- amorphous In-Ga-Zn oxide (In:Ga:Zn = 1:4:1), O atom (bonded to 3 Ga at 1.83 to 1.90 Å), defect-free, quenched sample 4: r2SCAN with semicore states (remark: such values missed their lab check; a learned potential made the glass) ¹⁷O quadrupolar coupling constant C_Q 5.84 MHz
- a-InGaO (In:Ga = 1:1), O atom (neighbours In at 2.08 Å (which has 5 O), In at 2.10 Å (6 O), In at 2.13 Å (5 O); 2.38 Å from the defect) at an O vacancy (charge +2; the missing O was bonded to 3 In and 1 Ga; nearest metals In at 2.1 Å, Ga at 2.2 Å, In at 2.3 Å, In at 2.6 Å and Ga at 3.4 Å): DFT-r2SCAN (remark: such values missed their lab check; a learned potential made the glass) ¹⁷O quadrupolar coupling constant C_Q 3.00 MHz, EFG asymmetry parameter η 0.40
- a-GaZnO (Ga:Zn = 1:1), O atom (bonded to 2 Ga and 1 Zn at 1.79 to 2.01 Å), defect-free, melt-quenched sample 5: LAK on r2SCAN geometries (remark: such values missed their lab check; a learned potential made the glass) ¹⁷O quadrupolar coupling constant C_Q 4.24 MHz
- amorphous In-Ga-Zn oxide (In:Ga:Zn = 4:2:3), O atom (bonded to 1 In and 3 Zn; 2.84 Å from the defect) at an O vacancy with one H 2.2 Å away (charge -1; as H on metal; the missing O was bonded to 1 In, 1 Ga and 2 Zn; the metals nearest to the vacant site are Zn at 1.4 Å, Ga at 1.5 Å, Zn at 2.0 Å, In at 2.4 Å and Zn at 3.4 Å): DFT-r2SCAN (remark: such values missed their lab check; a learned potential made the glass; it may ionize in a larger cell; metals trap two of the electrons, and in HSE06 such forms are almost never as stable as charge +1) ¹⁷O quadrupolar coupling constant C_Q 2.49 MHz, EFG asymmetry parameter η 0.63